| compound | space group | method | remark | alloy formation enthalpy from the Pm-3m parent compounds K3OI and Cs3OI [meV atom⁻¹] |
|---|---|---|---|---|
| CsK2OI | P4/mmm | DFT (PBEsol) | doubtful: the cell and its end members may not have kept one structure | 18.32 |